V_O + 2 H near the a-SiO$_2$/a-InGaZnO$_4$ interface, a-InGaZnO$_4$ side of interface 1, d = 2.2 Å by r2SCAN (remark: one site in one model; one charge is only metastable; the passivant doesn't stay bonded at the defect; includes a wider rearrangement of the stack; an unsure charge correction; the same calculation in HSE06 missed its lab check) -> (+4/+3) charge transition level above the a-InGaZnO$_4$ VBM 3.04 eV